Simulation summary

Q: What does r2SCAN+U give for thallium tungstate in P-1, triclinic?
A: The bulk modulus B is 29 GPa.